Simulation summary

## a free-standing (101) film of 3 cation layers cut from tetragonal (P42/nmc) Hf0.5Zr0.5O2, indexed on a 3.6 × 3.6 × 5.2 Å cell, Hf and Zr in alternate planes, with 4 × (O replaced by 2 F) on each face per 45 Å² cell
one-shot HSE06 on r2SCAN+rVV10 orbitals and geometries results
remark: not checked against measurements; the film left that phase as it relaxed, and what it became depends on the search; the phase may yet survive in DFT
slab excess energy over the bulk crystal and isolated HF and H2O at 0 K, divided by the combined area of both faces: -0.901 J/m2
energy with respect to the bulk monoclinic (P21/c) phase and isolated HF and H2O molecules at 0 K: -296.6 meV per cation
substitution energy per O replaced with 2 F, relative to the clean slab, with HF as reactant and H2O as by-product (negative if exothermic): -1.457 eV